Within r2SCAN+D3(BJ), a neutral Y vacancy defect (VY) (site 1 of 2) in trigonal Ga<sub>3</sub>ZnY<sub>2</sub> (P3m1, no. 156) (supercell size: 24 atoms, reference: pure elements) is found to have a defect formation energy of 2.8 eV.
Within r2SCAN meta-GGA, a neutral Cd vacancy defect (VCd) (site 2 of 3) in trigonal Cd<sub>6</sub>S<sub>5</sub>Se (P31m, no. 157) (simulation box of 36 atoms) (remark: doubtful: the moment doesn't fit the electron count, so bands are partly filled on this k-mesh) is found to have a total spin moment m<sub>s</sub> of the cell of 1.482 μB and a highest spin moment of any atom of 0.389 μB.
tetragonal Au<sub>2</sub>Sr<sub>2</sub>Ba<sub>2</sub>O (I4/mmm, no. 139) was studied in DFT (PBEsol), where its ΔH<sub>f</sub> equals -1.1 eV/atom.
Within optB88-vdW, a neutral Ga vacancy defect (VGa) in rhombohedral ordered BaGa<sub>0.5</sub>Al<sub>0.5</sub> (R3m, no. 160) (supercell size: 28 atoms, reference: pure elements) (remark: doubtful: it includes the strain energy of another functional's geometry) is found to have a defect formation energy of 2.1 eV.
Within DFT (PBEsol), Sb substituting for Si in Zr2Ge3SiN8 (R3m) (1 in 4) is found to have a total spin moment m<sub>s</sub> of the cell of 0.926 μB and a highest spin moment of any atom of 0.235 μB.
A Nb dopant on an Ag site (NbAg) (site 1 of 2) in orthorhombic Ag<sub>3</sub>PS<sub>4</sub> (Pmn2<sub>1</sub>, no. 31) (1/12 substitution) was studied in r2SCAN+D3(BJ), where its substitution energy E<sub>sub</sub> equals 0.6 eV.
Within DFT (PBEsol), neutral C on the Si site (CSi) in tetragonal Cr<sub>2</sub>CeCSi<sub>2</sub> (P4/mmm, no. 123) (simulation box of 24 atoms) is found to have a near-Fermi-level density of states (DOS, window half-width ≈ 0.4 eV) of 1.258 states/eV per atom.
Within DFT (PBEsol), the (010) surface of Rb2Li2PbO4 (C2/m) (3.4 Å film) is found to have an ionization potential (IP) of 3.8 eV.
monoclinic ordered Hg<sub>0.4</sub>Mg<sub>0.6</sub>S<sub>0.2</sub>Te<sub>0.1</sub>Se<sub>0.7</sub> (Pm, no. 6) was studied in r2SCAN meta-GGA, where its average nearest-neighbor distance around Se (CN = 4) equals 2.604 Å and its average nearest-neighbor distance around Te (CN = 4) equals 2.779 Å.
Within r2SCAN meta-GGA, Sb substituting for Cd in Mg2CdZnSe4 (P3m1) (1 in 4) is found to have a lattice parameter along the a axis of 4.198 Å, a c-axis length of 13.92 Å, an average distance from the dopant site to its 4 nearest neighbors of 2.878 Å and a change in average atomic volume of 2.000 %.
Within r2SCAN meta-GGA, MnS2O6F2 (P-3) is found to have a highest spin moment of any atom of 4.439 μB.
Cu substituting for Pt in orthorhombic PtSi (Pnma) (12.5% Cu) was studied in r2SCAN meta-GGA, where its lattice parameter along the a axis equals 5.556 Å, its length of lattice vector b equals 3.594 Å, its c-axis length equals 5.958 Å, its average distance from the dopant site to its 10 nearest neighbors equals 2.620 Å and its change in average atomic volume equals -1.356 %.
the tetragonal ZnPdNbTi (110) surface (P4mm, no. 99) (5.9 Å thin film) was studied in r2SCAN+D3(BJ), where its work function equals 4.0 eV.
Within optB88-vdW, trigonal BiPbSbO<sub>6</sub> (P312, no. 149) is found to have a ΔH<sub>f</sub> of -1.2 eV/atom.
Within r2SCAN meta-GGA, orthorhombic ordered Hf<sub>0.25</sub>Ti<sub>0.75</sub>Au (Fmm2, no. 42) is found to have an incompressibility of 145 GPa.
monoclinic ordered BeZn<sub>0.5</sub>Cd<sub>0.5</sub>S<sub>0.5</sub>Te<sub>1.5</sub> (C2, no. 5) was studied in r2SCAN meta-GGA, where its electron effective mass equals 0.27 m_e.
Within HSE06 hybrid DFT, the orthorhombic In<sub>5</sub>NiPd<sub>6</sub> (001) surface (Immm, no. 71) (19.4 Å thin film) is found to have a near-Fermi-level density of states (DOS, window half-width ≈ 0.2 eV) of 0.359 states/eV per atom.
Within HISS, an ultrathin sheet of orthorhombic GeSbTe (Pnna, no. 52) (thickness of 2 layers) is found to have a calculated band gap E<sub>g</sub> of 1.8 eV.
the full-Heusler PbPd<sub>2</sub>Sc (110) surface (4.7 Å thin film) was studied in r2SCAN+rVV10, where its work function equals 3.9 eV.
Within PET-OMat-S (machine-learned potential), a Se dopant on a Te site (SeTe) (6-fold site) in orthorhombic K<sub>2</sub>Te<sub>3</sub> (Pnma, no. 62) (1/24 substitution) is found to have a substitution energy E<sub>sub</sub> of 0.1 eV.
An ultrathin sheet of hexagonal BiSeBr (P6<sub>3</sub>mc, no. 186) (thickness of 3 layers) was studied in HSE06+D3 (remark: doubtful), where its conduction band minimum below the vacuum level equals 5.5 eV.
trigonal BiNa<sub>2</sub>Cs (P-3m1, no. 164) was studied in HSE06 hybrid DFT, where its calculated largest E<sub>g</sub> near the Fermi energy equals 0.418 eV and its calculated gap between the highest occupied and lowest unoccupied levels equals 0.418 eV.
orthorhombic CuMo<sub>5</sub>Nb<sub>6</sub> (Immm, no. 71) was studied in DFT (PBEsol) (remark: without LO-TO splitting), where its ω<sub>max</sub>(Γ) equals 249 cm-1.
Within HSEsol, the (010) surface of TiCu2 (Cmcm) (6.8 Å film) (remark: doubtful: it includes the strain energy of another functional's geometry) is found to have a specific surface energy of 2.0 J m⁻².
monoclinic ordered SrSi<sub>0.25</sub>Ge<sub>0.75</sub>F (Pm, no. 6) was studied in HSE06 hybrid DFT, where its average nearest-neighbor distance around Ge (CN = 3) equals 2.548 Å and its average nearest-neighbor distance around Si (CN = 3) equals 2.513 Å.
A Nb dopant on a Ta site (NbTa) in orthorhombic IrTaSi (Pnma, no. 62) (1/8 substitution) was studied in HSE06 hybrid DFT (remark: doubtful: it includes the strain energy of another functional's geometry), where its substitution energy E<sub>sub</sub> equals -0.2 eV.
Within r2SCAN+SOC, a neutral Ag vacancy defect (VAg) (site 2 of 4) in tetragonal CuAg<sub>7</sub> (P4/mmm, no. 123) (simulation box of 32 atoms) is found to have a near-Fermi-level density of states (DOS, window half-width ≈ 0.4 eV) of 0.270 states/eV per atom.
Within HSE06 hybrid DFT, rhombohedral Bi<sub>3</sub>Ir<sub>4</sub>AsS<sub>4</sub> (R3, no. 146) is found to have a calculated band gap E<sub>g</sub> of 1.5 eV.
tetragonal Co<sub>4</sub>W<sub>2</sub>Nb<sub>5</sub>Ti (I4/mmm, no. 139) was studied in HSE06 hybrid DFT (remark: doubtful: it includes the strain energy of another functional's geometry), where its ΔH<sub>f</sub> equals -0.2 eV/atom.
Within LDA (VWN), NiSi2 (Fm-3m) is found to have a near-Fermi-level density of states (DOS, window half-width ≈ 0.4 eV) of 0.289 states/eV per atom.
the orthorhombic Zn<sub>2</sub>CdTe<sub>3</sub> (010) surface (Imm2, no. 44) (19.7 Å thin film) was studied in bond-order (force field), where its specific surface energy equals 0.7 J m⁻².
Within GAM, the (100) surface of RbAu2AsS4 (I222) (9.3 Å film) is found to have a conduction band minimum below the vacuum level of 3.9 eV.